Calculations on an In atom (with a share of the trapped electrons; neighbours O at 2.16, 2.18, 2.18 and 2.34 Å; nearest metal Zn at 2.57 Å; 2.91 Å from the defect) at interstitial H (charge -1; as a hydroxyl; nearest metals Ga at 2.4 Å, Zn at 2.5 Å, Ga at 2.7 Å, In at 2.9 Å and Zn at 3.0 Å) in a-InGaZnO₄ at a low density of 5.53 g/cm³ with r2SCAN (remark: such values missed their lab check, which had only other elements; a learned potential made the glass; metals trap two of the electrons, and in HSE06 such forms are almost never as stable as charge +1; includes a lasting rearrangement of the glass) yield a QCC C_Q for In-115 of -346 MHz and a quadrupole asymmetry parameter η of 0.28.